First-principles data

According to rVV10, MnSeTe in P3m1 has a bulk modulus of 38 GPa.